- HfWAlC (space group P-6m2): PET-OMat-S (machine-learned potential) formation energy per atom -0.42 eV atom⁻¹
- PtCoSi (space group F-43m): MACE-MPA-0 (machine-learned potential) formation energy per atom -0.52 eV atom⁻¹
- In2S (space group Pn-3m): PW91 (remark: doubtful: it includes the strain energy of another functional's geometry) formation energy per atom 0.32 eV atom⁻¹
- rhombohedral BiAlO3 (space group R3c): DFT (PBE) formation energy per atom -2.08 eV atom⁻¹
- WSeO6 (space group P4mm): DFT (r2SCAN) formation energy per atom -1.17 eV atom⁻¹
- PbCdS2 (space group P3m1): PET-OMAD-S (machine-learned potential) formation energy per atom -0.45 eV atom⁻¹
- TlAlPAs (space group Cc): DFT (PBEsol) formation energy per atom -0.15 eV atom⁻¹
- TaP (space group P-62m): DFT (PBEsol) formation energy per atom -0.38 eV atom⁻¹
- NdNiP (space group P63/mmc): DFT (PBE) formation energy per atom -1.16 eV atom⁻¹
- In3GaAl2Sb6 (space group P-4m2): PW91 (remark: doubtful: it includes the strain energy of another functional's geometry) formation energy per atom -0.13 eV atom⁻¹
- HfSn2GeO8 (space group P2/m): MACE-MPA-0+D3(BJ) (machine-learned potential) formation energy per atom -2.34 eV atom⁻¹
- BaPb3Al2Nb2O12 (space group I4mm): DFT (r2SCAN) formation energy per atom -2.56 eV atom⁻¹
- PtSi5C5Sn (space group P3m1): PET-OMat-S (machine-learned potential) formation energy per atom 0.02 eV atom⁻¹
- ordered W0.75Mo0.25 (space group Cmmm): PW91 formation energy per atom 0.00 eV atom⁻¹
- SnWSe4 (space group P2/m): DFT-LDA formation energy per atom -0.28 eV atom⁻¹
- ScLuAl2S6 (space group P21/c): SCAN formation energy per atom -1.60 eV atom⁻¹